VSTe in P3m1, on the lattice of SnSTe by HSE06+D3(BJ) => calculated band-gap energy 0.00 eV
Nb3C in Cmcm, on the lattice of V3C by HSE => calculated band-gap energy 0.00 eV